amorphous HfO2 covered by crystalline Ti3NbC4
functional: r²SCAN with HSE06 band edges
remark: a learned potential made the glass; doubtful
hole barrier height: 3.508 eV

orthorhombic Cs2P3(001) covered by rhombohedral Al2O3(01-12)
functional: r²SCAN+rVV10
work of separation W_sep: 0.18 J/m^2
minimum interfacial distance: 3.26 Å
interfacial dipole: 0.42 eV

P-43m Cu3NbSe4(110) on C2/c ZrMo2O8(001)
functional: r²SCAN+rVV10 with HSE06 band edges
barrier height for holes going from Cu3NbSe4 to ZrMo2O8: 3.58 eV
barrier height for electrons going from ZrMo2O8 to Cu3NbSe4: 1.40 eV

Bi substituting for Si at the NiSi(010)/Si(001) interface, at a coverage of 1.69 × 10¹⁴ atoms cm⁻²
functional: r2SCAN
remark: an idealized interface; this method failed its lab check
n-type SBH: 0.33 eV
hole Schottky barrier height: 0.45 eV

MgF2(110) (rutile structure) covered by Nb(110)
functional: r²SCAN+rVV10
interfacial separation: 2.13 Å

cubic Pt(100) covered by cubic CoSi(100)
functional: r²SCAN+rVV10
work of separation W_sep: 4.39 J/m^2
minimum interfacial distance: 2.25 Å
contact potential Vc: -1.22 eV

LaIr5 on GaAs(110)
functional: r2SCAN
interfacial energy: -0.75 J/m^2

orthorhombic Ag2SiO3(010) covered by cubic ScPt(110)
functional: r²SCAN+rVV10
remark: this method failed a lab check: work of separation
work of separation W_sep: 2.72 J/m^2

W-terminated WC(0001) (tungsten carbide structure) covered by Sc(0001)
functional: r²SCAN+rVV10
interfacial separation: 2.49 Å

P63/mmc Hf(10-11) on F-43m SiC(110)
functional: r²SCAN+rVV10
minimum interfacial distance: 2.16 Å
interfacial dipole: -1.27 eV

F-43m CdSe(110) on I-42d AgGaTe2(110)
functional: r²SCAN+rVV10 with dielectric-dependent hybrid r²SCAN band edges
remark: not checked against measurements
barrier height for holes going from CdSe to AgGaTe2: -1.07 eV
barrier height for electrons going from AgGaTe2 to CdSe: -0.47 eV

Si(001)–Nb5Si3 interface, with interfacial W
functional: r²SCAN with HSE06 band edges
remark: this method failed its lab check
electron barrier height: 0.47 eV
hole barrier height: 0.65 eV